Calculated properties

Lu5Ir3 (P63/mcm), (10-12) surface by r2SCAN -> specific surface energy 1.16 J m-2
monoclinic ordered Hf0.5Zr2.5N4 (P21/m), (302) facet by r2SCAN (remark: may be polar) -> specific surface energy 1.90 J m-2
orthorhombic yttrium germanide (YGe3) (Cmcm), (111) facet by LDA -> specific surface energy 1.18 J m-2
Cs4BiSb3 (P-1), (100) surface by r2SCAN -> specific surface energy 0.11 J m-2